| Compound | Space group | System | Theory | Remark | Result | measured |
|---|---|---|---|---|---|---|
| AsSeCl | P63mc | - | LDA | doubtful | mean electronic dielectric constant ε∞ 11.11; n∞ (orientational average) 3.333 | - |
| SrPdF6 | Fm-3m | +2% biaxial strain in the (001) plane | PBEsol | - | mean electronic dielectric constant ε∞ 2.233; n∞ (orientational average) 1.494; refractive index difference ne − no 0.005 | - |
| triclinic ZnGa2STe2Se | P1 | +1.6% biaxial strain parallel to (100), zero out-of-plane strain | PBEsol | doubtful | mean electronic dielectric constant ε∞ 9.029; n∞ (orientational average) 3.005 | - |
| RbNa2AgO2 | Pnnm | - | PBEsol | - | mean electronic dielectric constant ε∞ 3.706; n∞ (orientational average) 1.925 | - |
| orthorhombic CsHO | Cmc2_1 | +3% biaxial strain parallel to (001), zero out-of-plane strain | AK13 | - | mean electronic dielectric constant ε∞ 2.409; n∞ (orientational average) 1.552 | - |
| Ba2Al3GaO8 | P1 | - | PBEsol | - | mean electronic dielectric constant ε∞ 3.177; n∞ (orientational average) 1.782 | - |
| orthorhombic intermetallic Cs2AuBi | Cmcm | - | r2SCAN+D3(BJ) | doubtful | mean electronic dielectric constant ε∞ 7.200; n∞ (orientational average) 2.683 | - |
| orthorhombic LiZrNO | Pmmn | - | r2SCAN | - | mean electronic dielectric constant ε∞ 5.941; n∞ (orientational average) 2.438 | - |
| alpha-silver gallate | R-3m | - | r2SCAN+D3(BJ) | doubtful | mean electronic dielectric constant ε∞ 5.579; n∞ (orientational average) 2.362 | - |
| tetragonal calcium indium selenide (CaIn2Se4) | I422 | - | r2SCAN | - | mean electronic dielectric constant ε∞ 6.568; n∞ (orientational average) 2.563; refractive index difference ne − no 0.366 | - |
| CsCl-type potassium hydride | - | - | LDA | - | mean electronic dielectric constant ε∞ 3.410; n∞ (orientational average) 1.847; refractive index difference ne − no 0.000 | KH (Fm-3m): refractive index = 1.453 (at 589 nm, 298 K) |
| Ag5BrI4 | I4/mmm | +2% biaxial strain in the (110) plane, other dimensions held | r2SCAN | - | mean electronic dielectric constant ε∞ 6.014; n∞ (orientational average) 2.452 | - |
| monoclinic BaCaGeS4 | P2_1/m | - | r2SCAN+D3(BJ)-ATM | - | mean electronic dielectric constant ε∞ 4.738; n∞ (orientational average) 2.177 | - |
| monoclinic TlAsF4 | C2 | - | r2SCAN | - | mean electronic dielectric constant ε∞ 2.626; n∞ (orientational average) 1.620 | - |
| monoclinic FrTl2NbSeS3 | Cm | - | r2SCAN | - | mean electronic dielectric constant ε∞ 5.224; n∞ (orientational average) 2.286 | - |
| tetragonal zinc tungsten oxide (ZnWO4) | I4_1/a | - | PBEsol | - | mean electronic dielectric constant ε∞ 5.359; n∞ (orientational average) 2.315; refractive index difference ne − no -0.145 | ZnWO4 (P2/c): refractive index = 2.2 |
| orthorhombic ordered Zr0.5Ti0.5GeO4 | Immm | - | PBEsol | - | mean electronic dielectric constant ε∞ 5.446; n∞ (orientational average) 2.334 | - |
| hexagonal SrSi4O9 | P-6c2 | - | r2SCAN | - | mean electronic dielectric constant ε∞ 2.682; n∞ (orientational average) 1.638; refractive index difference ne − no -0.014 | - |
| monoclinic Na2AcYTeS3 | Pm | - | PBEsol | - | mean electronic dielectric constant ε∞ 5.971; n∞ (orientational average) 2.443 | - |
| tetragonal ZnAlBO4 | I-4 | at p = 12 GPa | LDA | - | mean electronic dielectric constant ε∞ 3.139; n∞ (orientational average) 1.772; refractive index difference ne − no -0.002 | - |
| monoclinic zirconium titanium oxide (ZrTi2O6) | Cm | - | AK13 | - | mean electronic dielectric constant ε∞ 5.462; n∞ (orientational average) 2.337 | - |
| hexagonal cesium bromodichloride (CsBrCl2) | P6_3/mmc | - | PBEsol+D4 | - | mean electronic dielectric constant ε∞ 2.475; n∞ (orientational average) 1.573; refractive index difference ne − no 0.432 | - |
| Mg3CdSSeTe2 | Cm | - | r2SCAN+D3(BJ) | - | mean electronic dielectric constant ε∞ 5.035; n∞ (orientational average) 2.244 | - |
| Ag2CdSiSe2Te2 | C2 | - | r2SCAN | doubtful | mean electronic dielectric constant ε∞ 8.236; n∞ (orientational average) 2.870 | - |